First-principles data

We ran r2SCAN on ScCuAu3Sn (R3m) and found that its density of states within about 0.4 eV of the Fermi level is 0.582 states/eV per atom and its highest zone-centre vibration of the computed cell is 248.6 cm⁻¹. When WInO4 (P21/c) ([100] axis strained uniaxially by -1.2%) is calculated with rev-vdW-DF2, the density of states within about 0.4 eV of the Fermi level is 0.404 states/eV per atom. We ran r2SCAN on MoSi5C6 (P3m1) and found that its density of states within about 0.4 eV of the Fermi level is 0.169 states/eV per atom. When Sc3Pd (Immm) is calculated with BEEF-vdW, the density of states within about 0.4 eV of the Fermi level is 1.131 states/eV per atom. We ran r2SCAN on ordered Si0.625Ge0.375 (P1) and found that its density of states within about 0.4 eV of the Fermi level is 0.107 states/eV per atom, its highest zone-centre vibration of the computed cell is 442.1 cm⁻¹ and its energy of mixing from Si and Ge in the Ia-3 structure is 13.87 meV/atom. When La6Sb2Se3S (C2) is calculated with HSE06, the density of states within about 0.4 eV of the Fermi level is 0.409 states/eV per atom. When TiMo3Si2C6 (P3m1) (uniaxial [0001] strain of +1.5%, laterally clamped) is calculated with HISS+SOC, the density of states within about 0.4 eV of the Fermi level is 0.279 states/eV per atom, the energy relative to the unstrained cell is 3.735 meV/atom and the uniaxial stress, positive in tension is 6.565 GPa. We ran optB88-vdW on Mn2NiPt9 (P-3m1) and found that its density of states within about 0.4 eV of the Fermi level is 1.071 states/eV per atom, its spin polarisation near the Fermi level is -0.58 % and its largest spin moment on one atom is 3.644 μB. We ran r2SCAN+SOC on TaVCu6Zn4 (I4/mmm) and found that its density of states within about 0.4 eV of the Fermi level is 0.472 states/eV per atom. When V4CrW (P2/m) is calculated with mBEEF, the density of states within about 0.4 eV of the Fermi level is 1.171 states/eV per atom. We ran LDA on Ti6W3Ni2Pd (Immm) and found that its density of states within about 0.4 eV of the Fermi level is 0.694 states/eV per atom. When Co2Pt8ZnCd (I4/mmm) (pressure: 15 GPa) is calculated with r2SCAN, the density of states within about 0.4 eV of the Fermi level is 0.622 states/eV per atom, the spin polarisation near the Fermi level is -31.73 % and the largest spin moment on one atom is 2.190 μB. We ran LDA+SOC on HfCo2Ag (P4/mmm) and found that its density of states within about 0.4 eV of the Fermi level is 0.966 states/eV per atom, its largest spin moment on one atom is 0.461 μB and its largest orbital moment on one atom, in size is 0.038 μB. We ran PBEsol on SrMgPdSi2 (F222) and found that its density of states within about 0.4 eV of the Fermi level is 0.352 states/eV per atom. We ran BEEF-vdW on TiW3S6Te2 (P3m1) and found that its density of states within about 0.4 eV of the Fermi level is 0.197 states/eV per atom. When GaAl5N5As (Cm) is calculated with PBEsol, the density of states within about 0.4 eV of the Fermi level is 0.087 states/eV per atom.